Computed values

Calculations on the recoil ejection of Sr from the surface of bare tetragonal SrTiO3(001), SrO-ended (kick along the outward normal to the Sr atom, which has 8 Sr-O bonds to the surface and lies 0.19 Å below the highest atom, 1.21 nm² cell at 0 K) with DFT (r2SCAN) yield a mean d_Sr-O to the surface prior to the kick of 2.69 angstrom, a pre-kick Bader charge of the kicked Sr of 1.62 e and an avg. Bader charge (bonded O neighbors, pre-kick) of -1.34 e.